Calculated properties

Na2InBiBr6 in R3 by DFT-r2SCAN → atomic volume 33.8 Å³ per atom
FePd₅Sb in P4/mmm, -1.5% uniaxial strain along [110] by DFT-HSE06 → computed energy gap 0.00 eV
MgCo6GaC2 in Fm-3m by BEEF-vdW → net magnetization 0.11 Bohr magnetons per atom
Mn₇PdN₂ in P4/mmm by BEEF-vdW (remark: not the ground state; doubtful) → DOS within ~0.2 eV of EF 0.907 states/eV per atom, spin polarization near the Fermi level -19.35 %, largest local magnetic moment (spin contribution) 3.293 Bohr magnetons